{"formula": "CLi", "sg": "Immm", "case": "+2.4% (001) biaxial strain, out-of-plane dimension fixed", "xc": "HSE06@PBE", "computed direct band gap [eV]": 4.722}
{"formula": "Al2As4Ga3P", "sg": "R3m", "case": "+2% strain applied along the [0001] axis", "xc": "MACE-MPA-0+D3(BJ) (machine-learned potential)", "V/N [Å³ per atom]": 22.5}
{"formula": "Au3Co3Sn2", "sg": "Amm2", "xc": "DFT (PBEsol)", "density of states within about 0.2 eV of the Fermi energy [states/eV per atom]": 1.175, "DOS spin polarization near E_F [%]": -64.62, "largest atomic spin magnetic moment [μ_B]": 1.553}
{"formula": "SnHf5N8", "sg": "R-3m", "case": "-1% biaxial strain in the (0001) plane", "xc": "DFT (PBE)", "unit cell dimension a [Å]": 6.390, "unit-cell parameter c [Å]": 15.72, "ρ [g/cm^3]": 10.06, "mean distance to the closest neighbouring atom [Å]": 2.109, "minimum distance from Hf to its nearest neighbors [Å]": 2.069, "d_max from Hf to its first coordination shell [Å]": 2.193}